Q: What does r2SCAN give for δ′-Ti₂N (I4₁/amd) (+1.5% isotropic strain within the (110) plane)?
A: The density of states within about 0.2 eV of the Fermi level is 0.419 states/eV per atom, the energy relative to the unstrained cell is 4.983 meV/atom and the mean in-plane stress, positive in tension is 4.393 GPa.

Task: estimate the LDA result for ordered Mg₃PdAl₀.₅Ga₀.₅ (Pmm2).
Answer: density of states within about 0.2 eV of the Fermi level 0.364 states/eV per atom

Task: estimate the PBEsol+SOC result for NiPtBa₂S₆ (Fm-3m).
Answer: density of states within about 0.2 eV of the Fermi level 1.014 states/eV per atom

Task: estimate the r2SCAN result for Co3Pt2Ni (P3m1) (on the lattice of Ru3Pt2Ni).
Answer: density of states within about 0.2 eV of the Fermi level 0.753 states/eV per atom, spin polarisation near the Fermi level -57.01 % and largest spin moment on one atom 2.197 μB

Task: estimate the HSE06 result for Ni₅FeAs (P4/mmm).
Answer: density of states within about 0.2 eV of the Fermi level 0.179 states/eV per atom, spin polarisation near the Fermi level -4.94 % and largest spin moment on one atom 3.571 μB

Task: estimate the LDA result for Ni₃Zr₂ (Cmce).
Answer: density of states within about 0.2 eV of the Fermi level 1.098 states/eV per atom

Q: What does LDA give for Al₄NiCoRu₂ (P4mm) (with the lattice vectors of Ru₂PtNiAl₄)?
A: The density of states within about 0.2 eV of the Fermi level is 0.621 states/eV per atom.

Q: What does r2SCAN-L give for Cu₃Ag₂Ru (P3m1) (+2.4% isotropic strain within the (0001) plane)?
A: The density of states within about 0.2 eV of the Fermi level is 0.525 states/eV per atom and the spin polarisation near the Fermi level is 2.08 %.

Q: What does HSE06 give for ordered Nb₀.₇₅Ta₀.₂₅Mo (P4/mmm)?
A: The density of states within about 0.2 eV of the Fermi level is 0.557 states/eV per atom, the shear modulus (Hill average) is 67.30 GPa, the Young's modulus (Hill average) is 184.5 GPa, the elastic constant C11 is 408.0 GPa, the elastic constant C12 is 158.7 GPa and the elastic constant C13 is 148.6 GPa.

Task: estimate the r2SCAN result for ReCa₂O₄ (I4/mmm).
Answer: density of states within about 0.2 eV of the Fermi level 0.263 states/eV per atom

Q: What does HSE06 give for Nb₃Si₂ (P4/mbm)?
A: The density of states within about 0.2 eV of the Fermi level is 0.536 states/eV per atom, the shear modulus (Hill average) is 125.5 GPa, the Young's modulus (Hill average) is 314.3 GPa, the elastic constant C11 is 369.1 GPa, the elastic constant C12 is 163.6 GPa and the elastic constant C13 is 128.1 GPa.

Q: What does WC give for InNiY (P-62m)?
A: The density of states within about 0.2 eV of the Fermi level is 0.811 states/eV per atom.

Task: estimate the r2SCAN result for Co2AgCuAl6 (P3m1) (at 6 GPa).
Answer: density of states within about 0.2 eV of the Fermi level 0.333 states/eV per atom

Task: estimate the HSE06 result for CoMn₂Ge (F-43m) (remark: doubtful: the run may have ended in a false, metastable or unconverged electronic or spin state).
Answer: density of states within about 0.2 eV of the Fermi level 0.170 states/eV per atom, spin polarisation near the Fermi level 62.07 % and largest spin moment on one atom 3.985 μB

Q: What does rVV10 give for Tl4SSe (C2/m)?
A: The density of states within about 0.2 eV of the Fermi level is 0.063 states/eV per atom, the shear modulus (Hill average) is 9.74 GPa, the Young's modulus (Hill average) is 25.59 GPa, the Poisson's ratio (Hill average) is 0.314, the longitudinal speed of sound in a polycrystal is 2.124 km/s and the transverse speed of sound in a polycrystal is 1.106 km/s.

Q: What does LDA give for Ag5Au3 (P2/m)?
A: The density of states within about 0.2 eV of the Fermi level is 0.262 states/eV per atom.